DFT results

DFT-r2SCAN predicts that Ga substituting for Sn in cubic La₆Sn₂NO (No. 225) (1 in 8) has a unit-cell parameter a of 10.15 angstrom, an average distance from the impurity site to the 12 nearest atoms of 3.555 angstrom and a relative change in mean atomic volume of -0.319 %.
DFT (LDA) gives Ca2LaYGa4Si2Ge2 (C2/m) (remark: doubtful: it includes the strain energy of another functional's geometry) a mixing energy relative to Ca₂LaYGa₄Si₄ and Ca₂LaYGa₄Ge₄ in the C2/m structure of 2.362 meV/atom.
DFT-PBEsol predicts that a (1 0 0)-oriented tetragonal MnCo₅Ga₂ surface (No. 139) (6.0 Å film) has a vacuum work function of 4.86 eV.
HSEsol gives the (100) surface of In4S3Se3 (C2) (9.8 Å film) a calculated minimum vertical band gap of 1.517 eV.
DFT-r2SCAN gives neutral antisite vanadium on the Mn sublattice (8-fold site) in tetragonal Ti₃VMn₄ (No. 123) (32-atom cell) (remark: doubtful) a near-Fermi-level density of states (DOS, window half-width ≈ 0.4 eV) of 0.745 states/eV per atom, a near-EF spin polarization of -60.05 %, a total magnetic moment per cell of 10.89 μB and a largest local magnetic moment (spin contribution) of 1.879 μB.
r2SCAN+D3(BJ) gives I substituting for S (site 2 of 2) in monoclinic silicon(IV) sulfide (No. 14) (1 in 24) a total magnetic moment per cell of 1 μB and a largest local magnetic moment (spin contribution) of 0.261 μB.
SevenNet-l3i5 (machine-learned potential) predicts that a (1 0 0)-oriented tetragonal AgZn₂AlSe₄ surface (No. 121) (14.4 Å film) has a specific surface energy of 0.54 J m⁻².
DFT (LDA) gives Pb substituting for Si (site 2 of 3) in a sheet of ordered Ge₀.₄Si₀.₆C (1 in 12) (remark: doubtful) a vacuum work function of 4.73 eV.
PET-OMat-S (machine-learned potential) predicts that monoclinic Mn₂FePtPd₈ (No. 8) has a polycrystalline shear modulus in the Voigt-Reuss-Hill approximation of 59.40 GPa, an aggregate Young's modulus Y (VRH) of 157.8 GPa, a largest normal-mode wavenumber at the simulation cell's Brillouin-zone center of 224.1 cm⁻¹, a ν (Hill average) of 0.329, an aggregate compressional wave velocity VP of 4.554 km/s and a polycrystalline shear wave velocity of 2.300 km/s.
DFT-r2SCAN gives a (101̄0)-oriented trigonal Mg₂MnPd₃ surface (No. 164) (3.8 Å film) (remark: not the ground state) a near-EF spin polarization of -8.66 %.
SCAN+rVV10 gives a neutral N self-interstitial in orthorhombic Sc₅InN₆ (No. 47) (48-atom cell) a total magnetic moment per cell of 1 μB and a largest local magnetic moment (spin contribution) of 0.262 μB.
DFT-HSE06 gives a (1 0 0)-oriented orthorhombic Sr₂InAs₂ surface (No. 36) (4.3 Å film) a calculated Eg of 0.00 eV.